Calculations on TiNI adsorbed on TiN(100) exposing both N and Ti atoms with rev-vdW-DF2 yield a net Bader charge of the adsorbate of -0.49 e, a ΔΦ upon adsorption (1 adsorbate per 1.07 nm²) of 0.98 eV and a highest-frequency harmonic mode of the adsorbate of 771 1/cm.
Calculations on BF$_{3}$ precursor or reactant on a dried a-SiO$_{2}$ film surface with strained, exposed Si and 1.4 free OH/nm² (adsorbed as the whole molecule, 0.69 per square nanometre) with r2SCAN+rVV10 (remark: one small patch, and a learned potential made the glass; the surface is metastable, as it has a lower form; at best metastable, as a reacted form is lower in r2SCAN+rVV10) yield a net Bader charge of the adsorbate of -0.07 e and a VL shift upon adsorption of 0.86 eV.
Calculations on CH2N adsorbed on Ni(111) with rev-vdW-DF2 yield a net Bader charge of the adsorbate of -0.55 e, a ΔΦ upon adsorption (1 adsorbate per 0.85 nm²) of -0.48 eV and a highest-frequency harmonic mode of the adsorbate of 3072 1/cm.
Calculations on N(CH$_{3}$)$_{2}$ adsorbate on Mo$_{5}$Si$_{3}$(110), Si-terminated with rev-vdW-DF2 yield a net Bader charge of the adsorbate of -0.44 e, a ΔΦ upon adsorption (1 adsorbate per 1.01 nm²) of -0.52 eV and a highest-frequency harmonic mode of the adsorbate of 2977 1/cm.
With r2SCAN+rVV10, we obtain for SiH$_{2}$ on fluorinated alpha-Al$_{2}$O$_{3}$(0001) with 15.3 bridge-bonded F per nm² (adsorbed as the whole molecule, 0.73 per square nanometre) (remark: at best metastable, as a reacted form is lower in r2SCAN+rVV10) a net Bader charge of the adsorbate of 0.02 e and a VL shift upon adsorption of 0.19 eV.
With rev-vdW-DF2, we obtain for CCH$_{2}$CH$_{2}$C(ads) on O-precovered Ir(111) with an O areal density of 5.8 × 10^14 cm⁻² (cell cross-section 1.03 nm^2) a net Bader charge of the adsorbate of -0.38 e, a ΔWF on adsorption of -0.85 eV and a highest-frequency harmonic mode of the adsorbate of 2988 1/cm.
Calculations on trisilylamine adsorbed on β-Si3N4(0001) with 6.0 F and 6.0 NH per nm² (adsorbed as the whole molecule, 0.67 per square nanometre) with r2SCAN+rVV10 yield a net Bader charge of the adsorbate of 0.05 e and a VL shift upon adsorption of -0.03 eV.
With rev-vdW-DF2, we obtain for the AlH(acac)/Rh(111) adsorption system (acac: acetylacetonate) a net Bader charge of the adsorbate of 1.00 e, a ΔΦ upon adsorption (1 adsorbate per 1.01 nm²) of -1.32 eV and a highest-frequency harmonic mode of the adsorbate of 3120 1/cm.
Calculations on atomic Cl adsorbed on fluorinated monoclinic ZrO2(-111), with 18.0 F per nm² (coverage 0.75 per nm²) with r2SCAN+rVV10 (remark: the surface is metastable, as it has a lower form) yield a net Bader charge of the adsorbate of -0.02 e, a VL shift upon adsorption of -0.11 eV and a magnitude of the net Hirshfeld spin moment on the adsorbate of 0.85 μ_B.
With rev-vdW-DF2, we obtain for ScHI$_{2}$ adsorbed on Al$_{3}$Sc(111) exposing both Al and Sc atoms a net Bader charge of the adsorbate of -0.68 e, a ΔΦ upon adsorption (1 adsorbate per 1.16 nm²) of 0.07 eV and a highest-frequency harmonic mode of the adsorbate of 1113 1/cm.
With rev-vdW-DF2, we obtain for W(CH3)5 adsorbed on W(110) (remark: some starts fell apart, so it may be short-lived) a net Bader charge of the adsorbate of -1.24 e, a ΔΦ upon adsorption (1 adsorbate per 1.14 nm²) of -0.49 eV and a highest-frequency harmonic mode of the adsorbate of 2997 1/cm.
Calculations on N2H4 adsorbed on Ru(0001) precovered with 5.9 NH per nm² (1.02 nm² cell) with rev-vdW-DF2 yield a net Bader charge of the adsorbate of 0.13 e, a ΔWF on adsorption of -0.88 eV and a highest-frequency harmonic mode of the adsorbate of 3341 1/cm.
Calculations on AlH$_{3}$Cl adsorbed on RhAl(110) exposing both Al and Rh atoms with rev-vdW-DF2 yield a net Bader charge of the adsorbate of -0.01 e, a ΔΦ upon adsorption (1 adsorbate per 1.01 nm²) of 0.20 eV and a highest-frequency harmonic mode of the adsorbate of 1901 1/cm.
Calculations on SiF$_{2}$CH$_{3}$ adsorbate on Mo$_{3}$Si(110), Si-terminated with rev-vdW-DF2 yield a net Bader charge of the adsorbate of -0.24 e, a ΔΦ upon adsorption (1 adsorbate per 1.35 nm²) of 0.48 eV and a highest-frequency harmonic mode of the adsorbate of 3018 1/cm.
With r2SCAN+rVV10, we obtain for C$_{2}$H$_{6}$/Si(100)-(2×1)-F (one F bonded to each dimer atom) (adsorbed as the whole molecule, 0.85 per square nanometre) a net Bader charge of the adsorbate of 0.02 e and a VL shift upon adsorption of -0.16 eV.
Calculations on SiH3(NEt2) adsorbed on bare C54-TiSi2(001) (adsorbed as the whole molecule, 0.64 per square nanometre) with r2SCAN+rVV10 (remark: the thin slab distorts; the surface is metastable, as it has a lower form; a bond of the surface opens) yield a net Bader charge of the adsorbate of -0.56 e and an adsorbate-induced work-function shift, Δφ of -0.07 eV.